formula	case	method	remark	energy relative to AcB CaB stacking [meV per unit cell]	interlayer separation measured between the facing planes of atoms [angstrom]
bilayer of ZrSSe (S-Zr-Se from the bottom) on ZrSSe (Se-Zr-S from the bottom) in AcB BcA stacking	stacking listed bottom to top, anions in uppercase	DFT (LDA)	not checked against measurements	44.47	3.301